Computed values

Formula, Theory, Remark, Result
single Mo adatom on W(110) with Ge in a quarter of its top layer, transition-state theory on PBEsol with r2SCAN+rVV10's prefactor, "not checked against measurements; the adatom is metastable, as it's lower once it enters or rearranges the surface; the added element's arrangement is assumed", single-path hopping rate in the most favorable direction at 25 °C 0.0014 s⁻¹; single-path hopping rate in the most favorable direction at 100 °C 1.6 s⁻¹; single-path hopping rate in the most favorable direction at 250 °C 4500 s⁻¹; single-path hopping rate in the most favorable direction at 400 °C 380000 s⁻¹
In adatom on Ru(0001), transition-state theory on r2SCAN+rVV10, "this method missed its lab check on barriers; the program warned about an electronic state; only a scale, as the barrier is under 3 kT", single-path hopping rate in the most favorable direction at 100 °C 9.6e+10 s⁻¹; single-path hopping rate in the most favorable direction at 250 °C 2e+11 s⁻¹; single-path hopping rate in the most favorable direction at 400 °C 3.1e+11 s⁻¹